Computed values

PET-OMat-S (machine-learned potential) run on BeTl2GeTe4 in I-42m finished: second-order elastic constant C44 = 8.65 GPa, Hill-averaged Poisson ratio = 0.289, isotropic aggregate VP = 2.375 km s⁻¹, polycrystalline shear wave velocity = 1.293 km s⁻¹, Debye temperature (elastic) = 136.8 K
PET-OMat-S (machine-learned potential) run on ordered MgS₀.₈Se₀.₂ in I4/mmm, No. 139 finished: second-order elastic constant C44 = 50.58 GPa, Hill-averaged Poisson ratio = 0.222, isotropic aggregate VP = 6.807 km s⁻¹, polycrystalline shear wave velocity = 4.070 km s⁻¹, Debye temperature (elastic) = 507.2 K
PET-OMat-S (machine-learned potential) run on Zr2Nb2CN in P4mm finished: second-order elastic constant C44 = 74.80 GPa, Hill-averaged Poisson ratio = 0.285
r2SCAN meta-GGA run on Zr3RuFe2 in P4/mmm (remark: doubtful) finished: second-order elastic constant C44 = 18.96 GPa, Hill-averaged Poisson ratio = 0.353, isotropic aggregate VP = 4.693 km s⁻¹, polycrystalline shear wave velocity = 2.237 km s⁻¹, Debye temperature (elastic) = 292.2 K
r2SCAN meta-GGA run on Co₄In₅Ni in P4/mmm, No. 123 (remark: doubtful) finished: second-order elastic constant C44 = 82.89 GPa, Hill-averaged Poisson ratio = 0.290, isotropic aggregate VP = 4.716 km s⁻¹, polycrystalline shear wave velocity = 2.566 km s⁻¹, Debye temperature (elastic) = 345.0 K
DFT (PBEsol) run on Pd₂ScTi in P4/mmm, No. 123 finished: second-order elastic constant C44 = 45.96 GPa
SevenNet-0 (machine-learned potential) run on LiNaO₄Se in I4̄, No. 82 finished: second-order elastic constant C44 = 13.91 GPa, Hill-averaged Poisson ratio = 0.340, isotropic aggregate VP = 4.175 km s⁻¹, polycrystalline shear wave velocity = 2.057 km s⁻¹, Debye temperature (elastic) = 275.3 K
MEAM (force field) run on Mn3Co5Ni2 in P4mm (remark: not the ground state) finished: second-order elastic constant C44 = 82.23 GPa, Hill-averaged Poisson ratio = 0.329